Sc$_4$TiVPt$_6$ (C2/m, no. 12) | rMS-RPBEl (remark: doubtful: it includes the strain energy of another functional's geometry) | E$_{form}$: -1.03 eV/atom
V2CAs2 (C2/m) | rVV10 | V/N: 15.3 Å³/atom
CaLi$_2$Zn$_2$ (I4/mmm, no. 139) | r2SCAN meta-GGA (remark: without LO-TO splitting) | highest Γ-point phonon frequency: 369 cm⁻¹
D022-Mn3Ga (I4/mmm), +2% uniaxial strain along [001], other dimensions held | DFT-LDA | calculated band-gap energy: 0.00 eV; vs measured: unstrained Mn3Ga (tetragonal DO22, I4/mmm): band gap 0 eV (a metal, no gap)
W$_8$Hg (I4/mmm, no. 139), +3.6% [001] uniaxial strain | r2SCAN meta-GGA | lowest zone-centre optic mode frequency (negative when imaginary): 54.89 cm⁻¹
W$_2$Ir$_3$Zn (P4/mmm, no. 123) | optB86b-vdW | V/N: 14.7 Å³/atom
HfPdCuSi2 (I-4m2) | r2SCAN+rVV10 | V/N: 14.7 Å³/atom
Fe$_2$CoSi (C2/m, no. 12) | HSE06 hybrid DFT | calculated band-gap energy: 0.00 eV